First-principles data

r²SCAN predicts that Mo3Al2C (P4132) (+1.6% uniaxial strain along [111]) (remark: doubtful: a reported test of magnetic order or of stability may not show what is said of it) has a longest Al bond length in the first coordination shell of 2.972 Å.
r²SCAN predicts that orthorhombic AlNi2Mg2 (Immm, no. 71) has a longest Al bond length in the first coordination shell of 2.347 Å.
r²SCAN predicts that orthorhombic Al2YLaO6 (Imm2, no. 44) (uniaxial strain ∥ [100]: -0.8%) has a longest Al bond length in the first coordination shell of 1.928 Å and a strain averaged over the two transverse directions of 0.173 %.
r²SCAN predicts that orthorhombic AlZr3O (Cmcm, no. 63) has a longest Al bond length in the first coordination shell of 2.928 Å.
r²SCAN predicts that orthorhombic AlPt2 (Pnma, no. 62) ((010) biaxial strain, ε = -1.2%) has a longest Al bond length in the first coordination shell of 2.916 Å and a (010) out-of-plane strain of 1.316 %.
r²SCAN gives orthorhombic ordered Ga0.2Al0.8As0.2Sb0.8 (Imm2, no. 44) (4 GPa) a longest Al bond length in the first coordination shell of 2.626 Å and a volume change of -5.866 %.
GGA-PBEsol gives orthorhombic SnAlFe14 (Cmmm, no. 65) ((010) biaxial strain, ε = -2%) a longest Al bond length in the first coordination shell of 2.850 Å and a (010) out-of-plane strain of 1.245 %.
r²SCAN predicts that orthorhombic ordered Sc2In0.5Al0.25Ga0.25 (Imm2, no. 44) ((100) biaxial strain, ε = +4.5%) has a longest Al bond length in the first coordination shell of 3.417 Å and a (100) out-of-plane strain of -3.579 %.
r²SCAN gives monoclinic Al5Zn2Ti (C2/m, no. 12) ((010) biaxial strain, ε = -1%) a longest Al bond length in the first coordination shell of 3.063 Å and a (010) out-of-plane strain of 0.579 %.
r²SCAN gives monoclinic W2Al2O7 (C2/m, no. 12) (2.5 GPa) a longest Al bond length in the first coordination shell of 1.837 Å and a volume change of -1.566 %.
rVV10 gives triclinic C6H8Al2O4 (P-1, no. 2) (6 GPa) a longest Al bond length in the first coordination shell of 1.928 Å and a volume change of -16.64 %.
HSE gives Al5As4Sb (Imm2) a longest Al bond length in the first coordination shell of 2.642 Å.
r2SCAN+D3(BJ) gives monoclinic Al2Se5 (C2/m, no. 12) (1.5 GPa) a longest Al bond length in the first coordination shell of 2.434 Å and a volume change of -5.790 %.
HSE gives Mg3Al2P4 (C2/c) (at 1.5 GPa) a longest Al bond length in the first coordination shell of 2.387 Å and a volume change of -2.853 %.
r²SCAN gives Cr6Al2GaB6 (C2/m) (+1% biaxial strain in the (100) plane) a longest Al bond length in the first coordination shell of 2.272 Å and a (100) out-of-plane strain of -0.416 %.
r²SCAN predicts that orthorhombic ordered SrIn0.75Al0.25 (Pmm2, no. 25) has a longest Al bond length in the first coordination shell of 2.962 Å.